Computed values

rev-vdW-DF2 gives a single O adatom on bare InAs(110) (remark: the same calculation in r2SCAN+rVV10 missed its lab check on barriers; the saddle lies beneath the surface) a hopping diffusion barrier in the easiest direction of 1.368 eV and a hopping diffusion barrier in the second easiest direction of 1.584 eV.
r²SCAN+rVV10 gives a single fluorine atom on the (110) face of niobium (remark: this method missed its lab check on barriers) a hopping diffusion barrier in the easiest direction of 0.233 eV.
RPBE gives a single osmium atom on the (100) face of palladium (remark: the same calculation in r2SCAN+rVV10 missed its lab check on barriers; the adatom is metastable, as it's lower once it enters or rearranges the surface; the slab's magnetism may be an artefact) a hopping diffusion barrier in the easiest direction of 1.309 eV.
r²SCAN+rVV10 gives a single Al adatom on Al(111) at −1.5% biaxial strain (remark: not checked against measurements) a hopping diffusion barrier in the easiest direction of 0.036 eV.
r²SCAN+rVV10 predicts that a single gold atom on the (110) face of silver (remark: this method missed its lab check on barriers) has a hopping diffusion barrier in the easiest direction of 0.377 eV, a hopping diffusion barrier in the second easiest direction of 1.132 eV and a barrier for exchange with a surface atom of 0.276 eV.
DFT (PBEsol) predicts that a single Pb adatom on Rh(100) (remark: the same calculation in r2SCAN+rVV10 missed its lab check on barriers) has a hopping diffusion barrier in the easiest direction of 0.556 eV.
RPBE predicts that an isolated Ti adatom on Cu(111) under 3% biaxial compressive strain (remark: not checked against measurements) has a hopping diffusion barrier in the easiest direction of 0.010 eV.
DFT (PBEsol) gives a single palladium atom on the (0001) face of ruthenium (remark: the same calculation in r2SCAN+rVV10 missed its lab check on barriers) a hopping diffusion barrier in the easiest direction of 0.163 eV.
rev-vdW-DF2 gives a single In adatom on bare β-Si3N4(0001) (remark: the same calculation in r2SCAN+rVV10 missed its lab check on barriers; the search for paths was incomplete; the adatom is metastable, as it's lower once it enters or rearranges the surface; the surface is metastable, as it has a lower form) a hopping diffusion barrier in the easiest direction of 0.431 eV.